Simulation summary

r²SCAN+rVV10 gives a surface Hf atom (bonded to 6 O, and to F of the adsorbate; 3.3 Å below the adsorbate-free surface's top heavy atom) beside intact adsorbed CH2F2 on amorphous HfO2 with 6.7 OH per nm² (coverage 0.84 per nm²) (remark: one small patch, and a learned potential made the glass) a d_min(Hf–O) of 1.97 angstrom, a length of the longest hafnium–oxygen bond of 2.25 angstrom and a substrate–adsorbate bond distance d(Hf–F) of 2.56 angstrom.